DFT results

With transition-state theory on r2SCAN+rVV10, we obtain for tetrakis(tert-butoxo)hafnium adsorbed on OH-covered Cu2O(100) (5.6 bridging OH per nm²), a model for native Cu oxide (1.43 nm² supercell) (remark: not checked against measurements; crowded by its periodic images; includes a rearrangement of the surface) an Arrhenius Ea for molecular desorption at 250 °C of 1.38 eV, a log10 of the attempt frequency for molecular desorption in s⁻¹ at 250 °C of 23.1, a lg(k_des/s⁻¹), molecular desorption, T = 150 °C of 6.6, a lg(k_des/s⁻¹), molecular desorption, T = 250 °C of 9.8 and a lg(k_des/s⁻¹), molecular desorption, T = 350 °C of 11.9.

With r2SCAN-D4//ωB97X-D3(BJ), we obtain for dissociative electron ionisation of an isolated AuCl2 molecule into AuCl⁺, atomic chlorine and 2 outgoing electrons (remark: not checked against measurements) a 0 K thermochemical threshold energy of 13.29 eV.